an extra Ir atom in amorphous GeSe, charge -1, Fermi level at mid-gap, mean over cells' lowest sites / PBEsol on r2SCAN geometries (remark: not checked against measurements; a learned potential made the glass) / solution energy referenced to bulk Ir -0.58 eV / formation energy with μ_Ir set to the energy of an isolated Ir atom -8.95 eV
tetragonal MoSi₂ (moly disilicide) in No. 139, hydrogen interstitial defect, ground-state configuration, H adjacent to 2 Si and 2 Mo, H₂ gas as the H reservoir / RPBE on rescaled r2SCAN geometries (remark: not checked against measurements) / solution energy without ZPE correction 1.29 eV / zero-point-corrected dissolution energy (zero-point term from r²SCAN) 1.37 eV
hexagonal MoC (molybdenum monocarbide) in No. 187, gallium interstitial defect / optB86b-vdW on r2SCAN geometries (remark: not checked against measurements) / solution energy of Ga relative to bulk Ga 7.08 eV
hexagonal NbSi₂ (niobium disilicide) in No. 180, silicon-site osmium / r2SCAN (remark: not checked against measurements) / Os impurity formation energy, referenced to bulk Os and bulk Si 2.34 eV
orthorhombic TiSi (titanium monosilicide) in No. 62, phosphorus interstitial defect, lowest-energy site, P referenced to PH₃ with H₂ as by-product / RPBE on rescaled r2SCAN geometries (remark: not checked against measurements) / solution energy without ZPE correction 2.94 eV / zero-point-corrected dissolution energy (zero-point term from r²SCAN) 2.77 eV
GeS₂ (amorphous), one CH4 molecule, lowest-energy solute site in one amorphous cell, centred 3.81 Å from the nearest atom of the solute-free host, minimum solute–host separation r(H–S) = 3.12 Å / rev-vdW-DF2 on r2SCAN+rVV10 geometries (remark: not checked against measurements; a learned potential made the glass) / solution energy E_sol (gas-phase reference, negative = bound) -0.35 eV
extra nickel atom in a bond-switched, ordinary-density glassy SiO₂ model, charge state q = +2, electron chemical potential at midgap, average over the cells' most stable sites / DD-PBE0 on r2SCAN geometries (remark: not checked against measurements; the glass is a bond-switching model) / formation energy with μ_Ni set to the energy of an isolated Ni atom -1.50 eV
hexagonal TaB₂ (tantalum diboride) in No. 191, carbon trapped by the tantalum vacancy, 3 B around C, host B atoms off their lattice positions, vacancy creation counted, CH₄ precursor with H₂ by-product, pure Ta reference / RPBE on rescaled r2SCAN geometries (remark: not checked against measurements; the real crystal is probably full of vacancies, unlike this ideal one) / solution energy without ZPE correction 5.94 eV / zero-point-corrected dissolution energy (zero-point term from r²SCAN) 5.43 eV
tin interstitial in amorphous Ta₃N₅, charge state q = +4, electron chemical potential at midgap, average over the cells' most stable sites / PBEsol on r2SCAN geometries (remark: not checked against measurements; a learned potential made the glass) / solution energy referenced to bulk Sn -1.39 eV / formation energy with μ_Sn set to the energy of an isolated Sn atom -4.96 eV
trigonal W₂C (tungsten semicarbide) in No. 162, osmium interstitial defect / r2SCAN (remark: not checked against measurements) / solution energy of Os relative to bulk Os 6.10 eV
orthorhombic IrSi (iridium monosilicide) in No. 62, iridium-site ruthenium, rich limits from the elemental reference phases or the onset of spontaneous vacancy formation, neglecting secondary compound phases / RPBE on r2SCAN geometries (remark: not checked against measurements) / heat of solution of bulk ruthenium at the Ir-rich limit 0.35 eV / heat of solution of bulk ruthenium at the Si-rich limit -0.97 eV
an extra Ge atom in silicon-rich hydrogenated amorphous silicon nitride (SiN:H) with 13% H, charge +2, Fermi level at mid-gap, mean over cells' lowest sites / PBEsol on r2SCAN geometries (remark: not checked against measurements; the glass is a bond-switching model) / solution energy referenced to bulk Ge 2.98 eV / formation energy with μ_Ge set to the energy of an isolated Ge atom -1.17 eV
tetragonal TiAl₃ (titanium trialuminide) in No. 139, argon trapped by the aluminum vacancy, Ar–vacancy complex on the most favourable inequivalent Al site, first shell 4 Ti and 8 Al, with vacancy formation, Ar drawn from the gas phase, Al reservoir the pure element / RPBE on rescaled r2SCAN geometries (remark: not checked against measurements) / solution energy without ZPE correction 6.31 eV / zero-point-corrected dissolution energy (zero-point term from r²SCAN) 6.34 eV
ZnSnO₃ (amorphous), one H2 molecule, lowest-energy solute site in one amorphous cell, centred 2.29 Å from the nearest atom of the solute-free host, minimum solute–host separation r(H–O) = 2.16 Å / PBE0-D3(BJ) on r2SCAN+rVV10 geometries (remark: not checked against measurements; a learned potential made the glass; for the intact gas, which may also react with the glass; a lower site may be missing) / solution energy E_sol (gas-phase reference, negative = bound) 0.31 eV
ruthenium interstitial in amorphous ZrSiO₄, charge state q = +3, electron chemical potential at midgap, average over the cells' most stable sites / r2SCAN+rVV10 on r2SCAN geometries (remark: not checked against measurements; a learned potential made the glass) / solution energy referenced to bulk Ru 3.14 eV / formation energy with μ_Ru set to the energy of an isolated Ru atom -3.53 eV
orthorhombic TiSi₂ (titanium disilicide) in No. 63, titanium-site niobium, rich limits from the elemental reference phases or the onset of spontaneous vacancy formation, neglecting secondary compound phases / r2SCAN (remark: not checked against measurements) / heat of solution of bulk niobium at the Ti-rich limit 0.14 eV / heat of solution of bulk niobium at the Si-rich limit -1.27 eV